{"formula": "AlN(10-10), with one F on each top Al and one H on each top N", "case": "surface Al atom (bonded to 3 N, and to Cl of the adsorbate; 1.5 Å below the adsorbate-free surface's top heavy atom) beside reacted BCl3 (split into BCl2F (with F from the slab, with no bond to the surface) and Cl (on Al)), coverage 1.08 per nm²", "xc": "r2SCAN+rVV10", "remark": "other products may be lower", "Al-N bond distance [Å]": 1.89, "Al–Cl bond length to the adsorbate [Å]": 2.12}
{"formula": "wurtzite GaN", "sg": "P63mc", "case": "Al on Ga's site next to a vacancy of Ga, charge -2, C1 symmetry", "xc": "DFT-r2SCAN", "shortest Al–N bond length at the defect [Å]": 1.802, "net spin magnetic moment [μ_B]": 1}